DFT results

| Crystal | Case | Method | Remark | Electronic density of states D(EF) in cation layer 7 [per eV per cation] | Electronic density of states D(EF) in cation layer 8 [per eV per cation] |
|---|---|---|---|---|---|
| short-circuited IrAl(110)/HfO₂(001)/IrAl(110) capacitor with a ferroelectric Pca2_1 film | 8 cation planes thick, CsCl-type IrAl strained to fit the film, abrupt single-domain model, polarization counted from cubic fluorite, polarized from bottom to top, with one O moved from the film's outermost layer into the electrode at the top interface, one per 79 Å², neutral cell, planes counted from the interface that the polarization points away from | r2SCAN+rVV10 | not checked against measurements | 0.0038 | 0.078 |